Calculated properties

According to HSE06, technetium incorporated on the titanium sublattice (Tc$_{Ti}$) in tetragonal SrTiO$_{3}$ (I4/mcm) (charge +2, spin 1/2, about C1 symmetry, nucleus: O with 1 Tc at 1.88 Å, 1 Ti at 2.10 Å and 2 Sr at 2.75 to 2.76 Å, 1.88 Å from the atom with the most spin) (remark: some of the distortion may be the host's own; the sign means little, as η is near 1) has a ¹⁷O NQCC of -2.83 MHz and a nuclear quadrupole coupling asymmetry η of 0.97.

According to r²SCAN+rVV10, Mg-doped polar orthorhombic ZrO$_{2}$ (Pca2₁) with Mg on 6.25% of cation sites and charge-compensating vacancies on 3.12% of O sites ((001) epitaxial film, biaxial strain of 0%, alloy modelled by one Zr$_{30}$Mg$_{2}$O$_{62}$ SQS, spatially uniform switching by oxygen transit through the metal planes, via Pbcm) (remark: not checked against measurements; the polar phase is strongly distorted; includes an atom's hop to another site) has an activation barrier for ferroelectric switching of 137.5 meV per formula unit, an energy of the switched state referenced to the as-built state, dopants staying on the same sites of 20.7 meV per formula unit and a spontaneous polarisation along c, taken as half the switched charge of 74.3 μC cm⁻².